4H-carborundum (P6_3mc, No. 186), Rh(Si) defect, 4H polytype, charge -1, spin 1, on the hexagonal site of Si, about Cs symmetry, nucleus: Rh with 4 C at 2.01 to 2.08 Å, part of the defect and with the most spin
functional: PBEsol on HSE06 geometries
remark: transition-metal guests' couplings missed their lab check; the ground state is unsure; the orbital term is left out, and may be large
isotropic ¹⁰³Rh hyperfine coupling a: 7.70 MHz
anisotropic ¹⁰³Rh hyperfine constant b (A∥ = a + 2b): 8.58 MHz